Simulation summary

With RPBE//rev-vdW-DF2, we obtain for the reaction Mo(CH2CHCH2)* → Mo* + CH2CHCH2* on Mo(110) an energy barrier for the surface reaction from the adsorbed initial state of 0.51 eV.
With optB88-vdW//rev-vdW-DF2, we obtain for NHN* → N2* + H* on Ru(10-15) (remark: the same calculation in rev-vdW-DF2 missed its lab check) an energy barrier for the surface reaction from the adsorbed initial state of 1.09 eV.